DFT results

We ran HSE06 on PtRhAl2 (Fm-3m) and found that its theoretical energy band gap is 0.00 eV.
We ran HISS on AgCuF6 (R-3) (+2.4% biaxial strain in the (11-20) plane) and found that its theoretical energy band gap is 3.39 eV.